formula & symmetry & method & n-type doping limit below the CBM [eV] & EF − EV at the p-type doping limit [eV] & larger of the doping-limit offsets EC − E_lim(n) and E_lim(p) − EV [eV] \\
\hline
K₃NaSn₃Se₈ (potassium sodium tin selenide) & #125 & the study of doping limits (r2SCAN+rVV10, against HSE06's band edges) & 0.32 & 0.80 & 0.80 \\